DFT results

MnCuAlSn in #99, (001)-plane biaxial strain: +3.6%; DFT-PBEsol; volume 15 Å³ per atom